Calculated properties

Within rev-vdW-DF2//r2SCAN+rVV10, the reaction GaCl3 → GaCl2* + Cl* at a full inhibitor layer of aniline (bound by aniline + OH* → C6H6N* + H2O; 4.2 per nm²), less one molecule per cell, on amorphous HfO₂ film surface with an areal OH density of 6.7/nm² (1.19 nm² cell) (remark: not checked against measurements; one patch of a glass that a learned potential made) is found to have a TS energy relative to separated reactants of -0.43 eV, a transition-state energy relative to the adsorbed state of 0.57 eV and a shift of the transition-state energy by the inhibitor, inhibited less uninhibited surface, each at its best site of 0.93 eV.